Computed values

a-Al₂O₃ (7.2 OH/nm²), surface Al atom (bonded to 5 O, and to O of the adsorbate; 1.9 Å below the adsorbate-free surface's top heavy atom) beside intact adsorbed tBuOH, adsorbate coverage of 0.90 per nm²
functional: r2SCAN+rVV10
remark: one small patch, and a learned potential made the glass; the surface is metastable, as it has a lower form
smallest bonded Al–O distance: 1.83 Å
longest Al–O bond: 2.10 Å
bond length between surface Al and adsorbate O: 1.99 Å

nickel monosilicide (NiSi) [Pnma, No. 62], Si lattice sites left vacant at random, Si-site fraction 12%, overall site fraction 6.2/100
functional: PBEsol
remark: many defects may have changed form on relaxing; a cell changed shape, which a film might not allow
minimum interatomic distance r_min for Si-Si pairs: 2.44 Å
smallest separation between any silicon atom and its nearest nickel neighbour: 2.17 Å
minimum interatomic distance r_min for Ni-Ni pairs: 2.37 Å

Ir(111) surface with a 1/4 ML (2×2) oxygen overlayer in fcc hollow sites, surface O atom (bonded to 3 Ir, and to Al of the adsorbate; 0.1 Å above the adsorbate-free surface's top heavy atom) beside intact adsorbed AlCl3, adsorbate coverage of 0.98 per nm²
functional: r2SCAN ΔSCF on r2SCAN+rVV10 geometries
remark: its lab check passed, but had no case like this
oxygen 1s electron binding energy below the Fermi level after calibration against a single experimental peak: 530.55 eV

gaseous (1,3-cyclohexadiene)(methylcyclopentadienyl)iridium (Ir(MeCp)(chd)), Ir atom (bonded to 9 C), free gas-phase molecule
functional: PBEsol ΔSCF on r2SCAN+rVV10 geometries
remark: its lab check passed, but lacked some of these elements; its calibration, in a metal, may not carry over; less sure for a transition metal in a compound
Ir 4f7/2 binding energy (referenced to the vacuum level, calibrated to one measured line): 66.57 eV

isolated neutral Cl–Ti atom pair, state: lowest found, energy reference: free atoms
functional: scalar-relativistic CCSD(T)
remark: not checked against measurements; less sure, as one determinant describes the pair poorly
pair interaction energy at an interatomic distance of 1.6 Å: 2.366 eV

Si(100)-(2×1), with one H on each dimer atom, surface Si atom (bonded to H and 2 Si, and to O of the adsorbate; 0.1 Å above the adsorbate-free surface's top heavy atom) beside reacted SO2 (inserted into a surface Si-Si bond), coverage 0.85 per nm²
functional: r2SCAN ΔSCF on r2SCAN+rVV10 geometries
remark: its lab check passed, but had no case like this; other products may be lower
Si 2p3/2 core-electron binding energy (CEBE) from the adsorbate-free substrate's vacuum level on a scale anchored to one measured line: 105.05 eV
Si 2p3/2 binding energy shift relative to the substrate peak: 1.20 eV
initial-state contribution to the Si 2p3/2 core-level shift relative to the substrate peak: 0.61 eV
final-state (screening) contribution to the Si 2p3/2 binding energy shift from the substrate line: 0.59 eV

the gas-phase reaction HfCp(OiPr)3 → HfCpH(OiPr)2 + Me2CO
functional: ωB97M-V//PBE0-D3(BJ)
remark: not checked against measurements
ΔH_rxn at 298 K: 197.9 kJ mol⁻¹
reaction Gibbs energy, Δ_rG, at T = 298 K and p = 1 bar: 144 kJ mol⁻¹
reaction Gibbs energy, Δ_rG, at T = 500 K and p = 1 bar: 106 kJ mol⁻¹
reaction Gibbs energy, Δ_rG, at T = 700 K and p = 1 bar: 67 kJ mol⁻¹

clean amorphous InGaZnO₄, surface Ga atom (bonded to 4 O, and to N of the adsorbate; 1.8 Å below the adsorbate-free surface's top heavy atom) beside intact adsorbed Ti(NMe2)4, adsorbate coverage of 0.86 per nm²
functional: r2SCAN ΔSCF on r2SCAN+rVV10 geometries
remark: its lab check passed, but had no case like this; one small patch, and a learned potential made the glass; its calibration, in a metal, may not carry over; at best metastable, as a reacted form is lower
Ga 2p3/2 core-electron binding energy (CEBE) from the adsorbate-free substrate's vacuum level on a scale anchored to one measured line: 1122.76 eV